DFT results

GGA-PBEsol run on Mg3Zr4 (P63/m), neutral magnesium monovacancy, 28-atom host supercell finished: D(E) averaged from about 0.4 eV below to about 0.4 eV above E_F = 0.957 states/eV per atom
HSE run on (001)-oriented AuLa surface (Pnma), t_film = 11.8 Å finished: work function = 2.71 eV